DFT results

[hybrid DFT (HSE06)] Ag₂SiS₃ [Cmc2₁]: calculated minimum vertical band gap = 2.895 eV
[hybrid DFT (HSE06)] K₃GaP₂ [C2/c]: calculated minimum vertical band gap = 2.129 eV
[SCAN] Y2ZnSnO6 [C2/m], on the lattice of Y2ZnPtO6: calculated minimum vertical band gap = 3.544 eV
[HSE06@PBE] KLaHf₂O₆ [Amm2], at 7.5 GPa: calculated minimum vertical band gap = 5.501 eV
[HSE06+D3(BJ)] SiCN₂ [Pmn2₁]: calculated minimum vertical band gap = 3.685 eV
[hybrid DFT (HSE06)] Ba₂TiSnO₆ [P4/mmm]: calculated minimum vertical band gap = 3.480 eV
[CAM-B3LYP] CdZn₂S₂Se [R3m]: calculated minimum vertical band gap = 4.639 eV
[DD-RSH-CAM] Cs2Rb2HgSb2 [R-3m], on the lattice of Cs2K2HgSb2: calculated minimum vertical band gap = 1.965 eV